Calculated properties

compound, space group, system, functional, remark, electronic density of states near the Fermi level (within about 0.2 eV) [states/eV per atom]
NiSnBi, -, "film with its surfaces parallel to the (11-20) planes, ca. 8 Å thick, in the ordered crystal's own setting, outermost Sn sites occupied by Sb", r2SCAN, doubtful, 0.414
PdAuAl4, -, "film with its surfaces parallel to the (101) planes, approximately 14 Å thick, {111} in cubic notation, with tin replacing the outermost aluminum", optPBE-vdW, -, 0.456
Pt8Ag, "I4/mmm, no. 139", "(100) slab, d_slab = 10.1 Å", PBEsol, -, 1.203
Sc2Zn2Al, "P4/mbm, no. 127", "(100) slab, d_slab = 13.4 Å", PBEsol, -, 0.795
AgZnGa, I4mm, "(110) surface, 12.2 Å film", HISS, -, 0.243
Ti6GaN, -, "film with its surfaces parallel to the (11-20) planes, approximately 12 Å thick, indexed in the unit cell of the ordered structure", LDA, -, 1.260
HfTi2C2N, "I4mm, no. 107", "(110) slab, d_slab = 4.4 Å", optB88-vdW, -, 0.311
Zr2PdAl, -, "film with its surfaces parallel to the (110) planes, thickness ≈ 11 Å, In substituted for the outermost Al", PBEsol, -, 0.758
TiRh, -, "film with its surfaces parallel to the (001) planes, ~8 Å thick", r2SCAN, -, 0.737
Hf2ZrN, "Pnna, no. 52", "(110) slab, d_slab = 9.4 Å", PBEsol, -, 0.828
Pt4Pd3, "Immm, no. 71", "(100) slab, d_slab = 4.1 Å", r2SCAN, -, 2.389
LaGa2Al4, "Cmmm, no. 65", "(100) slab, d_slab = 10.6 Å", r2SCAN, -, 0.412
Mg6Ga2N, "Fm-3m, no. 225", "(111) slab, d_slab = 19.8 Å", MS-PBEl, -, 0.393
In2AlF6, C2/m, "(010) surface, 7.2 Å film", PBEsol, -, 0.061
Ti6In2N, "Fm-3m, no. 225", "(111) slab, d_slab = 9.5 Å", r2SCAN+SOC, -, 1.196
rhombohedral Ni3Se2, R32, "(10-10) surface, 6.9 Å film", PBEsol, -, 0.815